Computed values

PET-OMat-S (machine-learned potential) gives Cd8Al (space group I4/mmm, no. 139) (remark: without LO-TO splitting) a top zone-centre optical mode of 133 cm-1.